DFT results

Task: estimate the MACE-MPA-0 (machine-learned potential) result for the (010) surface of TiMo (Cmmm) (13.8 Å thick film).
Answer: E$_{surf}$ 2.16 J/m2

Q: What does r2SCAN+D4 give for the (11$\bar{2}$0) surface of wurtzite AlN (6.3 Å thick film)?
A: The electron affinity is 2.62 eV.
Experimentally, AlN (wurtzite, P63mc) has an electron affinity of 1.9 eV (298 K).

Q: What does PBEsol give for the (100) surface of HfTiO$_{4}$ (C2/m) (5.0 Å thick film)?
A: The electron affinity is 3.33 eV.

Q: What does PBE give for the (10$\bar{1}$0) surface of Ta$_{2}$NbN$_{3}$ (P$\bar{6}$2m) (18.0 Å thick film) (remark: doubtful: it includes the strain energy of another functional's geometry)?
A: The E$_{surf}$ is 3.24 J/m2.

Q: What does revPBE give for neutral antisite La on the In sublattice ($\mathrm{La_{In}}$) (site 5 of 5) in Lu$_{2}$LaIn$_{5}$Ga$_{4}$ (Pmm2) (supercell size: 24 atoms, reference: pure elements) (remark: doubtful: it includes the strain energy of another functional's geometry)?
A: The defect formation enthalpy ΔH$_{f}$ is 1.11 eV.

Task: estimate the LDA result for a neutral N vacancy (site 1 of 5) in HfZr3TiN5 (R3m) (40-atom cell, from the pure elements) (remark: doubtful).
Answer: defect formation enthalpy ΔH$_{f}$ 3.88 eV

Q: What does LDA give for the (11-20) surface of In2GaAs3 (P3m1) (10.7 Å film)?
A: The theoretical direct gap E$_{g}$,dir is 0.715 eV.

Q: What does PBE give for PdHfO$_{3}$ (R$\bar{3}$) (remark: doubtful: the cell's symmetry or starting geometry may have kept it from a lower structure)?
A: The mean NN distance is 2.085 Å and the minimum nearest-neighbour distance is 2.041 Å.

Task: estimate the rev-vdW-DF2 result for In$_{2}$PAs (P1).
Answer: theoretical E$_{gap}$ (HOMO-LUMO) 0.000 eV

Q: What does LDA give for an atomically thin sheet of CdI2-type HfS$_{2}$ (layer count 1)?
A: The VBM depth below vacuum is 6.64 eV.

Q: What does PBEsol give for a C atom occupying a N lattice site ($\mathrm{C_{N}}$) (next to 3 Nb and 3 Ta) in Ta$_{2}$Nb$_{3}$N$_{5}$ (P$\bar{6}$m2) (6.67% C-doped)?
A: The cell length a is 2.937 Å, the c-axis lattice parameter is 14.30 Å, the ⟨d$_{NN}$⟩ (dopant site, 6-fold coordination) is 2.216 Å and the relative change in volume per atom is 0.291 %.

Task: estimate the PET-OMAD-S (machine-learned potential) result for SrCuSb (P6$_{3}$/mmc).
Answer: atomic volume 25.1 Å3/atom